First-principles data

formula & symmetry & case & method & result \\
\hline
Hf3V4O16 & P-1 & temperature: 300 & Boltzmann equation in the hybrid HSE06 & average κ$_L$ at 300 K (HSE06, BTE) 2.03 W/m·K; smallest eigenvalue of κ$_{lat}$ (HSE06, phonon BTE, T = 300 K) 1.80 W/m·K; ratio of κ$_L$ along the most conductive direction to that along the least conductive at 300 K (Boltzmann transport, HSE06) 1.24; mean relative phonon linewidth at 300 K (BTE, HSE06) 2.97 %; wave-like tunneling fraction of κ$_L$ at 300 K from the Boltzmann transport equation with HSE06 34.53 % \\
Pd$_5$Ag$_2$Au$_5$ & P-4m2 & (100) face & r2SCAN meta-GGA & surface formation energy 1.43 J/m² \\
Ni$_3$WO$_6$ & R3 & - & r2SCAN+U with the gap of HSE06, with independent particles & extinction coefficient k of the film at 193 nm 1.14; film n at 193 nm 2.13 \\
Cu(NH$_2$)$_2$ & C2/m & - & r2SCAN+rVV10 & largest atomic magnetic moment 0.55 Bohr magnetons; magnetization 0.00 T; lowest energy among non-FM spin configurations, referenced to FM -49 meV per magnetic atom \\
Tl3Al5As8 & P-4 & - & r2SCAN+rVV10 & volume per atom 25.1 Å^3/atom \\
AgGaAl$_2$Sb$_2$Te$_2$ & P-4m2 & temperature: 900, bands: hse06, carriers: electrons, doping: 19 & AMSET without the carriers' screening of phonons (r2SCAN's bands fitted to HSE06's, with spin-orbit coupling) & Fröhlich scattering rate for electrons in the pristine material at 900 K 43.4 per ps; thermoelectric power from AMSET for 10¹⁹ electrons/cm³ at 900 K -241 uV/K \\
Sn$_5$As$_6$ & R-3m & - & r2SCAN meta-GGA & volume per atom 24.2 Å^3/atom \\
Cs$_2$RbHf$_3$Ge$_3$SbO$_{16}$ & Cm & gap: HSE06, wavelength: 589, thickness: 500 & r2SCAN with independent particles and HSE06's gap & polarization anisotropy of the absorption onset 0.03 eV; α(589 nm) 0.00 per μm; photovoltaic efficiency limit for an absorber thickness of 500 nm 0.0 %; ion-clamped dielectric constant within the independent-particle approximation (IPA) 2.62; reciprocal dispersive power 47.0 \\
Zn$_3$GeP$_2$Se$_2$ & I-42d & - & r2SCAN+rVV10 & ρ 4.83 g/cm^3; signed distance to the hull of all other phases (positive above) 17 meV atom⁻¹; cohesive energy E$_c$ 3.24 eV/atom \\
Sc$_5$S$_4$Cl$_2$ & P-3m1 & - & linear response in PBEsol & λ$_{ep}$ 0.70 \\
ZnBeO$_2$ & I-42d & - & r2SCAN, at 300 K with vibrations & vibrationally corrected r²SCAN volume at 300 K 9.08 Å^3/atom \\
Mg$_2$Zn$_5$Al$_2$O$_{14}$H$_{14}$Br$_4$Cl$_2$F$_4$ & P-1 & - & r2SCAN+rVV10 with independent particles and HSE06's gap, at long wavelengths & long-wavelength birefringence in the independent-particle approximation 0.619; n(0) (IPA) 1.82 \\
LiY2AlB8 & Amm2 & (120) surface & DFT (PBEsol) & work function 3.83 eV \\
ZnHf$_2$S$_4$ & P-3m1 & - & r2SCAN, from the optical spectrum & plasma frequency ω$_p$ of the free electrons 3.06 eV \\
KMoO2F & P3121 & - & r2SCAN+rVV10, from the Fermi surface & ⟨ħω_p⟩ 1.33 eV \\
DyHS & P-6m2 & - & r2SCAN+rVV10 & modulus of rigidity 80 GPa; E-modulus 191 GPa \\